Computed values

B3LYP-D4/C-PCM with no outer waters run on [Ti(CH3O3S)(OH)3(H2O)2] species in an aqueous medium, distorted octahedral, singlet, ligand bound by 1 sulfuryl O; ligand, in any protonation state: methanesulfonate finished: highest normal-mode frequency (harmonic) = 3822 cm-1
B3LYP-D4/C-PCM with no outer waters run on [Zn(HO2)2(H2O)3] species in an aqueous medium, trigonal bipyramidal, singlet, ligand bound by 2 O, protonated at O ×2; ligand, in any protonation state: peroxide finished: highest normal-mode frequency (harmonic) = 3815 cm-1